Calculated properties

With a mean-field microkinetic model on optB88-vdW//rev-vdW-DF2 (worse than guessing on published processes), we obtain for thermal Al<sub>3</sub>Ti ALD with the TiF<sub>4</sub>–Al(N(CH<sub>3</sub>)<sub>2</sub>)3–H<sub>2</sub> pulse sequence on the Al-terminated Al<sub>3</sub>Ti(110) starting surface (doses: 10 Pa for 2 s then 100 Pa for 10 s then 100 Pa for 10 s, with 5 s purges) (remark: this model missed its lab check; saturation is unsure, as dense layers rebuild the surface; no growth of Al3Ti, with solid TiC favoured; that may be false, as this functional puts deposition too far uphill; not yet steady; the outcome rests on a by-product's vapour pressure, which is very unsure) a net Al growth per cycle (400 °C) of 0.13 atoms/nm² and a net Ti growth per cycle (400 °C) of 0.084 atoms/nm².

With a mean-field microkinetic model on RPBE//rev-vdW-DF2 (worse than guessing on published processes), we obtain for RhAl thermal ALD (Rh(acac)(CO)<sub>2</sub> → AlI<sub>3</sub> → H<sub>2</sub>) on Al/Rh-terminated RhAl(110) (doses: 10 Pa for 2 s then 100 Pa for 10 s then 100 Pa for 10 s, with 5 s purges, acac: acetylacetonate) (remark: this model missed its lab check; the model has no sink for the precursor's carbon, so any that stays limits growth; saturation is unsure, as dense layers rebuild the surface; no growth of RhAl, with solid Al2O3 favoured; that may be false, as this functional puts deposition too far uphill) a net Al growth per cycle (200 °C) of 0.0094 atoms/nm², a net Rh growth per cycle (200 °C) of 0.0094 atoms/nm², a net Al growth per cycle (300 °C) of 0.063 atoms/nm² and a net Rh growth per cycle (300 °C) of 0.063 atoms/nm².

Calculations on thermal ALD of RuAl on Al-terminated RuAl(100) from Ru(C6H6)(chd), then AlH(CH3)2 (doses: 10 Pa for 2 s then 100 Pa for 10 s, with 5 s purges, chd: 1,3-cyclohexadiene) with a mean-field microkinetic model on r²SCAN+rVV10//rev-vdW-DF2 (worse than guessing on published processes) (remark: this model missed its lab check; growth from the precursor alone may be false; the model has no sink for the precursor's carbon, so any that stays limits growth; the cycles deposit an excess of the co-reactant's metal, with solid Al4C3 favoured; the co-reactant alone keeps depositing its own metal) yield a net Al growth per cycle (300 °C) of 2.4 atoms/nm² and a net Ru growth per cycle (300 °C) of 0.00 atoms/nm².

Calculations on thermal ALD of CoAl on Al/Co-terminated CoAl(110) from Co(iPr-amd)2, then Al(CH3)2Cl, then H2 (doses: 10 Pa for 2 s then 100 Pa for 10 s then 100 Pa for 10 s, with 5 s purges, iPr-amd: N,N'-diisopropylacetamidinate) with a mean-field microkinetic model on rev-vdW-DF2 (worse than guessing on published processes) (remark: this model missed its lab check; the precursor already loosens a ligand as it lands; the model has no sink for the precursor's carbon, so any that stays limits growth; self-limited growth, with solid AlN favoured) yield a net Al growth per cycle (300 °C) of 0.33 atoms/nm² and a net Co growth per cycle (300 °C) of 0.33 atoms/nm².

With a mean-field microkinetic model on RPBE//rev-vdW-DF2 (worse than guessing on published processes), we obtain for thermal ALD of TiAl on Al-terminated γ-TiAl(110) from TiCpCl3, then AlI3, then H2 (doses: 10 Pa for 2 s then 100 Pa for 10 s then 100 Pa for 10 s, with 5 s purges) (remark: this model missed its lab check; the model has no sink for the precursor's carbon, so any that stays limits growth; saturation is unsure, as dense layers rebuild the surface; no growth of TiAl; that may be false, as this functional puts deposition too far uphill) a net Al growth per cycle (100 °C) of 0.00 atoms/nm² and a net Ti growth per cycle (100 °C) of 0.00 atoms/nm².

With a mean-field microkinetic model on rev-vdW-DF2 (worse than guessing on published processes), we obtain for thermal ALD of CuAl2 on Al-terminated θ-CuAl2(001) from Cu(hfac)(vtms), then Al(CH3)3 (doses: 10 Pa for 2 s then 100 Pa for 10 s, with 5 s purges, hfac: hexafluoroacetylacetonate, vtms: vinyltrimethylsilane, SiC5H12) (remark: this model missed its lab check; the model has no sink for the precursor's carbon, so any that stays limits growth; saturation is unsure, as dense layers rebuild the surface; no growth of CuAl2, with solid C favoured; that may be false, as this functional puts deposition too far uphill) a net Al growth per cycle (200 °C) of 0.00 atoms/nm² and a net Cu growth per cycle (200 °C) of 0.00 atoms/nm².

With a mean-field microkinetic model on r²SCAN+rVV10//rev-vdW-DF2 (worse than guessing on published processes), we obtain for thermal ALD of NiAl on Al/Ni-terminated NiAl(110) from NiCl2, then Al(C2H5)3 (doses: 10 Pa for 2 s then 100 Pa for 10 s, with 5 s purges) (remark: this model missed its lab check; growth from the precursor alone may be false; self-limited growth, with solid C favoured; the amount may depend on the film's assumed reach) a net Al growth per cycle (400 °C) of 5.8 atoms/nm² and a net Ni growth per cycle (400 °C) of 8.1 atoms/nm².

With a mean-field microkinetic model on r²SCAN+rVV10//rev-vdW-DF2 (worse than guessing on published processes), we obtain for the Sc(acac)3/AlH(CH<sub>3</sub>)<sub>2</sub> thermal ALD process for Al<sub>3</sub>Sc on Al/Sc-terminated Al<sub>3</sub>Sc(111) (doses: 10 Pa for 2 s then 100 Pa for 10 s, with 5 s purges, acac: acetylacetonate) (remark: this model missed its lab check; the model has no sink for the precursor's carbon, so any that stays limits growth; the cycles deposit an excess of the co-reactant's metal, with solid C favoured; the co-reactant alone keeps depositing its own metal) a net Al growth per cycle (200 °C) of 20 atoms/nm², a net Sc growth per cycle (200 °C) of 0.00 atoms/nm², a net Al growth per cycle (300 °C) of 4200 atoms/nm², a net Sc growth per cycle (300 °C) of 0.00 atoms/nm², a net Al growth per cycle (400 °C) of 220000 atoms/nm² and a net Sc growth per cycle (400 °C) of 0.0083 atoms/nm².